Compound & Symmetry & Theory & Result \\
\hline
CaAlGe & No. 194 & DFT (r2SCAN) & quadrupole coupling size (Ge) 8.30 MHz; highest NQR line (Ge) 1.38 MHz \\
CrV(P$_{2}$O$_{7}$)$_{2}$ & No. 1 & r2SCAN+U & quadrupole coupling size (V) 4.02 MHz; highest NQR line (V) 0.837 MHz \\
Zr$_{2}$Co$_{3}$Sn & No. 194 & DFT (r2SCAN) & quadrupole coupling size (Co) 30.7 MHz; highest NQR line (Co) 6.58 MHz; field gradient Vzz (Sn) 0.73 ×10²¹ V/m²; field gradient's asymmetry (Sn) 0.00 \\
gadolinium gallium borate & No. 155 & DFT (r2SCAN) & quadrupole coupling size (Ga) 4.88 MHz; highest NQR line (Ga) 2.47 MHz \\
Mg14ZrAl & Amm2 & DFT (r2SCAN) & quadrupole coupling size (Al) 10.2 MHz; highest NQR line (Al) 3.06 MHz \\
MgZn$_{2}$Br$_{6}$·6H$_{2}$O & No. 71 & r2SCAN+rVV10 & quadrupole coupling size (Zn) 7.36 MHz; highest NQR line (Zn) 2.18 MHz \\
ZrCuP & No. 139 & DFT (r2SCAN) & quadrupole coupling size (Cu) 16.2 MHz; highest NQR line (Cu) 8.18 MHz; field gradient Vzz (P) 2.41 ×10²¹ V/m²; field gradient's asymmetry (P) 0.00 \\
LaCo$_{2}$In$_{9}$ & No. 191 & DFT (r2SCAN) & quadrupole coupling size (Co) 10.0 MHz; highest NQR line (Co) 2.14 MHz \\
CoMnAsO$_{6}$ & No. 15 & r2SCAN+U & quadrupole coupling size (Mn) 7.85 MHz; highest NQR line (Mn) 2.24 MHz; field gradient Vzz (As) -1.85 ×10²¹ V/m²; field gradient's asymmetry (As) 0.92; quadrupole coupling size (As) 13.9 MHz; highest NQR line (As) 7.90 MHz \\
CaMg$_{2}$Sn$_{2}$ & No. 139 & DFT (r2SCAN) & quadrupole coupling size (Mg) 1.02 MHz; highest NQR line (Mg) 0.305 MHz; field gradient Vzz (Sn) 14.0 ×10²¹ V/m²; field gradient's asymmetry (Sn) 0.00 \\
AgBiMgCl6 & P-31c & r2SCAN+rVV10 & quadrupole coupling size (Cl) 18.8 MHz; highest NQR line (Cl) 10.1 MHz \\
RbBiP$_{4}$O$_{12}$ & No. 15 & DFT (r2SCAN) & quadrupole coupling size (Bi) 58.5 MHz; highest NQR line (Bi) 9.48 MHz \\
Ti$_{2}$Pt$_{9}$Ge & No. 123 & DFT (r2SCAN) & quadrupole coupling size (Ge) 7.53 MHz; highest NQR line (Ge) 1.26 MHz \\
Ni$_{3}$MnSe$_{8}$ & No. 166 & r2SCAN+rVV10 & quadrupole coupling size (Mn) 9.49 MHz; highest NQR line (Mn) 2.84 MHz \\
Rb$_{2}$BaPt$_{2}$(CN)$_{8}$ & No. 123 & DFT (r2SCAN) & quadrupole coupling size (N) 3.73 MHz; highest NQR line (N) 2.81 MHz \\
LiCaGaF$_{6}$ & No. 163 & DFT (r2SCAN) & quadrupole coupling size (Ca) 1.01 MHz; highest NQR line (Ca) 0.216 MHz; field gradient Vzz (Ga) 0.57 ×10²¹ V/m²; field gradient's asymmetry (Ga) 0.00; quadrupole coupling size (Ga) 2.36 MHz; highest NQR line (Ga) 1.18 MHz \\